- Au2Sn3S4 [R-3m]: r2SCAN+rVV10 bulk modulus B 70 GPa
- triclinic In₂Hf₂(Se₂)(P₂Se₆)Se₄ [P-1, no. 2]: r2SCAN+rVV10 ΔHf -0.71 eV per atom